derived from r2SCAN and from the RPA on formation and cohesion (on r2SCAN's orbitals) predicts that alpha-Ga4GeO8 in C2/m has an excess of the RPA's formation energy over the functional's of -0.06 eV per atom.